cubic Zn₄B₆O₁₃ [I4̄3m], Ga substituting for Zn, on 1 of 8 sublattice sites by r2SCAN meta-GGA → unit-cell edge length a 7.481 Å, doped-site bond distance d_avg, averaged over the 4 nearest neighbours 2.038 Å, volume change per atom 0.742 %
monoclinic Ba₂SiSSe₃ [P2₁/m] by DFT (PBEsol) → G_Hill 11.98 GPa, Hill Young's modulus EH 31.43 GPa, Poisson's ratio (Voigt–Reuss–Hill average) 0.312
hexagonal SrCu₂Sn(101̄0) [P6₃/mmc], film 7.6 angstroms in thickness by DFT (PBEsol) → avg. NN distance rNN 2.742 Å, z_max − z_min of the slab's atomic positions 6.134 Å, min. internuclear distance 2.557 Å
CsInBiH [P3m1], (11-20) surface, 4.8 Å film by MVS → valence band maximum below the vacuum level 4.03 eV
tetragonal Sc₅ZrRh₄(110) [P4/mmm], film 6.8 angstroms in thickness by DFT (PBEsol) → vacuum work function 3.92 eV
Pd₂Au₂Bi, thin film exposing the (100) face, thickness t ≈ 14 Å (ordered-cell indices), Ag substitution at the outermost Au sites by HSE06 hybrid DFT → average DOS within approximately ±0.2 eV of the Fermi level 0.371 states/eV per atom
ScIn2CrS6 [R3], neutral Cr-on-Sc antisite, 40-atom cell by HSE06 hybrid DFT → theoretical widest band gap in the vicinity of the Fermi level 1.815 eV, theoretical ε(lowest unoccupied) − ε(highest occupied) 1.815 eV, total spin magnetic moment of the cell 15 μB, highest spin magnetic moment among all atomic sites 3.043 μB
orthorhombic Zr₃GaO [Cmcm] by DFT (PBEsol) → average DOS within approximately ±0.4 eV of the Fermi level 0.564 states/eV per atom
RbNaS [P4/nmm], (100) surface, 4.7 Å film by DFT (PBEsol) → valence band maximum below the vacuum level 2.57 eV
monoclinic Ag₅InSn [C2/c], neutral missing In atom, simulation box of 28 atoms by HSEsol → average DOS within approximately ±0.4 eV of the Fermi level 0.243 states/eV per atom
cubic TaTi₃Mn₈Al₄ [Pm3̄m] by DFT (PBEsol) → density ρ 7.091 g cm⁻³, avg. NN distance rNN 2.543 Å, unit-cell edge length a 5.889 Å, mean Ti–neighbor distance (8 nearest neighbors) 2.545 Å, mean Ta–neighbor distance (8 nearest neighbors) 2.563 Å
rock-salt LaS [Fm-3m] by rev-vdW-DF2 → average DOS within approximately ±0.4 eV of the Fermi level 0.534 states/eV per atom
hexagonal Ru₅Rh(112̄0) [P6̄m2], film 5.4 angstroms in thickness by HSE06 hybrid DFT (remark: doubtful: it includes the strain energy of another functional's geometry) → surface energy per unit area 3.56 J/m2
trigonal InB₃N₄ [P3m1], neutral missing B atom (site 2 of 3), simulation box of 32 atoms by DFT (PBEsol) → average DOS within approximately ±0.4 eV of the Fermi level 0.252 states/eV per atom
trigonal H₂Cd₂O₃ [P3̄m1], 2D form, number of layers: 1 by HISS → theoretical minimum vertical band gap 3.275 eV
HoNi2B2C [I4/mmm] by SevenNet-0 (machine-learned potential) → average volume per atom 10.8 Å³/atom
rhombohedral SrIrZn₂(112̄0) [R3̄m], film 6.4 angstroms in thickness by DFT (PBEsol) (remark: doubtful: the cell's symmetry or starting geometry may have kept it from a lower structure) → surface energy per unit area 1.21 J/m2
monoclinic Ga₄Al₃P₄As₃ [Cm] by HSEsol → theoretical widest band gap in the vicinity of the Fermi level 2.019 eV, theoretical ε(lowest unoccupied) − ε(highest occupied) 2.019 eV
cubic Y₆Al₂O [Fm3̄m] by TM → average DOS within approximately ±0.4 eV of the Fermi level 0.895 states/eV per atom
EuAgSeF, thin film exposing the (101) face, ~11 Å thick by r2SCAN meta-GGA → average DOS within approximately ±0.2 eV of the Fermi level 1.749 states/eV per atom, near-EF spin polarization 99.04 %, highest spin magnetic moment among all atomic sites 6.796 μB
monoclinic AlIn₃S₄ [Pm] by r2SCAN meta-GGA (remark: doubtful: it relaxed to a cell whose proportions differ from the given one's by over 8%) → electron effective mass m* 0.47 m₀
orthorhombic Rh₂Ni₃(001) [Immm], film 6.4 angstroms in thickness by HSE12s → vacuum work function 3.97 eV
rhombohedral Ti₃MoC₃N(112̄0) [R3m], film 6.0 angstroms in thickness by HSE06 hybrid DFT (remark: doubtful: it includes the strain energy of another functional's geometry) → surface energy per unit area 3.28 J/m2
orthorhombic Si₃C₂Ge(100) [Pmn2₁], film 6.2 angstroms in thickness by HSE06 hybrid DFT (remark: doubtful: this k-mesh is coarse for a metal) → E_vac − E_CBM 4.44 eV
tetragonal GaAlSb₂ [P4̄m2], neutral missing Ga atom (site 2 of 2), 48-atom cell, μi = μi(pure element) by MACE-MPA-0+D3(BJ) (machine-learned potential) → energy of formation 1.33 eV
tetragonal BaSrMnO₄ [I4mm], Al substituting for Mn, on 1 of 4 sublattice sites by r2SCAN meta-GGA → unit-cell edge length a 3.863 Å, c lattice constant 12.90 Å, doped-site bond distance d_avg, averaged over the 6 nearest neighbours 1.941 Å, volume change per atom 0.188 %
Hf3Zr3C2N4 [P3m1], Ge substituting for C (next to 6 Zr), 1 in 6 by optB88-vdW (remark: doubtful: it includes the strain energy of another functional's geometry) → substitution energy E_sub 3.80 eV
rhombohedral HfTeH₂(112̄0) [R3m], film 8.9 angstroms in thickness by HSE06 hybrid DFT → E_vac − E_CBM 3.64 eV
tetragonal MgGa₂GeN₄ [I4̄2m] by r2SCAN meta-GGA → electron effective mass m* 0.21 m₀
D022 TaAl3 [I4/mmm], As substituting for Al (site 2 of 2), 1 in 27 by r2SCAN meta-GGA → average DOS within approximately ±0.4 eV of the Fermi level 0.238 states/eV per atom
Ti3Ni4Ge2Si2 [C2/m], neutral H interstitial, 33-atom cell, from the pure elements by PET-OMAD-S (machine-learned potential) → energy of formation 0.32 eV
ScAgSn2Se4 [P2/m], Co substituting for Ag, 1 in 4 by r2SCAN meta-GGA → total spin magnetic moment of the cell 2 μB, highest spin magnetic moment among all atomic sites 1.913 μB